Pb₂GaNbO₆ in No. 123 by PBE0 => calculated direct band gap 2.878 eV
Hf₄ZnAlO₂ in No. 187 by hybrid DFT (HSE06) => average DOS within approximately ±0.2 eV of the Fermi level 0.574 states/eV per atom
HfGe in No. 63 by DFT (r2SCAN) (remark: doubtful) => mean carrier speed at the Fermi energy 4.630 10⁵ m/s
4H-SnS₂ in No. 186, uniaxially strained by -3.6% along [112̄0] by rev-vdW-DF2 => ΔE vs. the undeformed cell 11.55 meV per atom, tension-positive uniaxial stress -4.509 GPa
NbRhGe in F-43m by MVS => conduction-band effective mass 0.22 m_0
WMo2S4Te2 in Cm by rVV10 => incompressibility 50 GPa
V₄WRu in No. 65 by HSEsol => average DOS within approximately ±0.2 eV of the Fermi level 0.371 states/eV per atom
LaCoSi₂ in No. 63 by DFT (r2SCAN) => magnetization M 0.2 μB per atom
HfPtS₃Te in No. 156 by DFT (r2SCAN) => hole effective mass (harmonic mean over directions) 1.530 m_0
FrK₃F₄ in No. 65 by DFT (PBEsol) => θD from elastic constants 227.8 K
CdCu₂ZnO₄ in No. 111 by hybrid DFT (HSE06) => shear sound speed (polycrystalline) 2.626 km/s, θD from elastic constants 385.2 K
YZrIr₂Ga in No. 22 by MACE-MPA-0 (machine-learned potential) => highest Γ-point phonon frequency of the simulation cell 233.0 cm-1
Li₂TlGaTe₄ in No. 82, [001] axis strained by +2%, remaining dimensions unchanged by DFT (r2SCAN) => average nearest-neighbour interatomic distance 2.709 angstrom, smallest first-neighbour distance of tellurium 2.640 angstrom, longest Te–neighbour distance in the first coordination sphere 2.892 angstrom
Pb₃Sn₃Se₂Te₄ in No. 12, (010) plane strained biaxially by +1.5% by hybrid DFT (HSE06) => calculated direct band gap 0.543 eV
CsCdTlCl₆ in No. 149 by hybrid DFT (HSE06) => V/N 35 A^3/atom
CaTl₂Br₄ in No. 12 by TASK => calculated band gap Eg 5.2 eV